monoclinic Mg8Zn2Ga (space group C2/m) by r2SCAN -> ε_1 at 633 nm -29, ε_2 at 633 nm 27